First-principles data

formula & space group & system & theory & remark & ΔE_sub [eV] \\
\hline
Ga5As4Sb & Cm & Al substituting for Ga (site 2 of 5), 1 in 15 & PET-MAD-S 1.6+D3(BJ) (machine-learned potential) & - & -0.30 \\
Ti4Pt4GeSi3 & I-42m & Sb substituting for Si (site 2 of 2), 1 in 6 & LAK & doubtful: it includes the strain energy of another functional's geometry & 1.36 \\
K2NiF4-type Ba₂ZrO₄ & - & H incorporated on the O sublattice (next to 2 Zr), 1 in 20 & HSE06 & - & 5.94 \\
SrBi₂O₄ & C2/m, monoclinic & Br incorporated on the O sublattice (site 3 of 4), 1 in 16 & r2SCAN+D3(BJ)-ATM & - & 2.48 \\
NbTe₄ & C2/c, monoclinic & Pd incorporated on the Nb sublattice, 1 in 6 & r2SCAN & doubtful & 2.05 \\
In₄AlP₄Sb & I-4m2, tetragonal & Ge incorporated on the P sublattice (next to 4 In), 1 in 12 & SG4 & doubtful: it includes the strain energy of another functional's geometry & 0.96 \\
Ca₃Au₄ & R-3, rhombohedral & Ga incorporated on the Au sublattice (site 1 of 3), 1 in 16 & PET-OMAD-S (machine-learned potential) & - & 0.81 \\
Ag₃CuAl₃ & I4mm, tetragonal & Co incorporated on the Ag sublattice (next to 4 Ag, 5 Al and 4 Cu), 1 in 15 & PBEsol & - & -0.43 \\
TiPtSi & Pnma & Zr substituting for Ti, 1 in 8 & r2SCAN+SOC & - & -0.34 \\
Ga₃Se₂S & P3m1, trigonal & P incorporated on the S sublattice (site 2 of 2), 1 in 6 & vdW-DF2 & - & 1.49 \\
TiTa₃Co₇Cu & P3m1, trigonal & Fe incorporated on the Co sublattice (next to 6 Co), 1 in 21 & PBEsol & - & -0.10 \\
Pt2NiZn & I4/mmm & Au substituting for Pt, 1 in 16 & r2SCAN & - & 0.44 \\
Hg₅SSeTe₃ & Cm, monoclinic & Cl incorporated on the Te sublattice (site 3 of 3), 1 in 9 & PET-OMat-S (machine-learned potential) & - & -0.87 \\
IrSF & R3m, rhombohedral & I incorporated on the S sublattice, 1 in 16 & r2SCAN+D3(BJ) & - & 2.79 \\
La₂Cu₂P₃ & P-1, triclinic & Sb incorporated on the P sublattice (8-fold site), 1 in 12 & HSE06 & doubtful: it includes the strain energy of another functional's geometry & 0.89 \\
TaPd₂ & Immm, orthorhombic & Cr incorporated on the Pd sublattice, 1 in 18 & PBEsol & - & 1.87 \\
Ta₅B₂Si & Fmmm, orthorhombic & Ge incorporated on the Si sublattice, 1 in 4 & r2SCAN+D3(BJ)-ATM+SOC & - & 0.65 \\
A15 V₃Ge & Pm-3n, cubic & In incorporated on the vanadium sublattice, 1 in 24 & r2SCAN+rVV10 & - & 1.37 \\
Cd₄Hg₃Te₇ & C2, monoclinic & Zn incorporated on the Cd sublattice (site 3 of 4), 1 in 8 & r2SCAN+D3(BJ)-ATM & - & 0.05 \\
TaW₃N₄ & Pmm2, orthorhombic & Mo incorporated on the W sublattice (site 2 of 3), 1 in 12 & r2SCAN+D3(BJ)+SOC & doubtful: it includes the strain energy of another functional's geometry & -0.65 \\
Au₅Ag₄Al & P4/mmm, tetragonal & Pb incorporated on the Al sublattice, 1 in 4 & PET-OMat-S (machine-learned potential) & - & 2.25 \\
Ti3Cu2Al & P4/mmm & Pt substituting for Cu, 1 in 8 & OFR2 & doubtful: it includes the strain energy of another functional's geometry & -1.73 \\
CrAu₈ & I4/mmm, tetragonal & Pd incorporated on the Au sublattice (next to 10 Au and 2 Cr), 1 in 24 & MS-PBEl & doubtful: it includes the strain energy of another functional's geometry & -0.35 \\
Cd₄Hg₂SeTe₅ & P3m1, trigonal & P incorporated on the Te sublattice (site 5 of 5), 1 in 15 & r2SCAN & - & 1.21 \\